With DFT-r2SCAN, we obtain for NbP4O12 (C2/c) an electron effective mass of 36.00 m_0.